{"compound": "orthorhombic Ti6Pd5Al", "space_group": "Immm", "method": "DFT-r2SCAN", "Ti 3d partial density of states at the Fermi level per eV per Ti atom": 1.07, "Pd 4d partial density of states at the Fermi level per eV per Pd atom": 0.25, "Al 3p partial density of states at the Fermi level per eV per Al atom": 0.22}
{"compound": "tetragonal Ba2Au3In4Bi", "space_group": "P-4m2", "method": "DFT-r2SCAN", "average net Bader charge per Ba atom [e]": 1.31, "average net Bader charge per Au atom [e]": -1.11, "average net Bader charge per In atom [e]": 0.27, "average net Bader charge per Bi atom [e]": -0.38}